Computed values

According to LAK, a 2D sheet of ordered GaTe0.5Se0.5 (space group No. 164) (1-layer) (remark: doubtful) has a CBM depth below vacuum of 3.32 eV.

At the PBE0@PBE level, a 2D sheet of AlFO (space group No. 59) (1-layer) shows a calculated direct band gap of 8.232 eV.